DFT results

At the rev-vdW-DF2 level, Ga<sub>8</sub>SbBr<sub>8</sub>Cl<sub>7</sub> (P1) shows a formation energy of -0.82 eV/atom.
At the DFT (r2SCAN) level, Li<sub>2</sub>Al<sub>2</sub>SiAs<sub>4</sub> (Pnma) shows a formation energy of -0.53 eV/atom.
In experiments on Ag2WO4 (phase not stated), the formation enthalpy is -221.2 kcal/mol (298 K). At the DFT (r2SCAN) level, γ-Ag<sub>2</sub>WO<sub>4</sub> (Fd-3m) shows a formation energy of -1.40 eV/atom.
At the DFT (r2SCAN) level, MgNi<sub>3</sub>Ga<sub>2</sub> (P-3m1) shows a formation energy of -0.34 eV/atom.
According to DFT (r2SCAN), SmRh<sub>2</sub>Ge<sub>2</sub> (P4/nmm) has a formation energy of -0.94 eV/atom.
According to DFT (PBEsol), hexagonal InGaO<sub>3</sub> has a formation energy of -1.79 eV/atom.
At the DFT (r2SCAN) level, V-phase Sc<sub>2</sub>AlSi<sub>2</sub> shows a formation energy of -0.74 eV/atom.
According to DFT (r2SCAN), GaNb<sub>5</sub>O<sub>12</sub> (P-1) has a formation energy of -2.69 eV/atom.
At the DFT (r2SCAN) level, ordered TiGe<sub>0.5</sub>Si<sub>1.5</sub> (Pmmn) shows a formation energy of -0.49 eV/atom.
At the DFT (r2SCAN) level, Cs<sub>2</sub>Ba<sub>4</sub>CuZn<sub>4</sub>Ge<sub>4</sub>Si<sub>25</sub> (I-4) shows a formation energy of -0.20 eV/atom.
According to r2SCAN+rVV10, NaLiCd<sub>2</sub>Al<sub>2</sub>F<sub>12</sub> (P312) has a formation energy of -3.27 eV/atom.
At the hybrid DFT (HSE06) level, Al<sub>4</sub>Mo<sub>2</sub>O<sub>9</sub> (P-3c1) shows a formation energy of -2.66 eV/atom.
According to DFT (r2SCAN), MgTa6O16 (Pmm2) has a formation energy of -3.06 eV/atom.
At the DFT (PBEsol) level, Rb<sub>15</sub>Ag<sub>8</sub>Tb<sub>8</sub>CuCl<sub>48</sub> (R3) shows a formation energy of -1.81 eV/atom.
At the r2SCAN+rVV10 level, K2TiTe3 (C2/m) shows a formation energy of -1.03 eV/atom.
At the hybrid DFT (HSE06) level, Cd21Se22S (P-1) shows a formation energy of -0.55 eV/atom.
According to r2SCANh, Cd<sub>15</sub>PbGe<sub>8</sub>Si<sub>8</sub>P<sub>32</sub> (P1) has a formation energy of -0.20 eV/atom.
At the DFT (r2SCAN) level, Zr3TiO8 (I-42m) shows a formation energy of -3.62 eV/atom.
According to r2SCAN+D4, PtGeSe<sub>4</sub> (P2/m) has a formation energy of -0.37 eV/atom.
At the DFT (r2SCAN) level, Hf6Zr8N19 (C2/m) shows a formation energy of -1.76 eV/atom.
According to DFT (r2SCAN), La<sub>17</sub>CmO<sub>24</sub>Cl<sub>6</sub> (P2/m) has a formation energy of -3.54 eV/atom.
According to hybrid DFT (HSE06), Nd<sub>2</sub>Bi<sub>2</sub>Ti<sub>3</sub>O<sub>12</sub> (Aea2) has a formation energy of -2.81 eV/atom.
According to r2SCAN+U+rVV10, Cu<sub>3</sub>O<sub>4</sub> (Cmmm) has a formation energy of -0.51 eV/atom.
At the r2SCANh level, MgZn<sub>3</sub>TeS<sub>3</sub> (R3m) shows a formation energy of -1.02 eV/atom.